Simulation summary

When the (110) surface of PtHgSn in F-43m (11.3 Å film) is calculated with PBEsol, the E_surf is 0.84 J/m².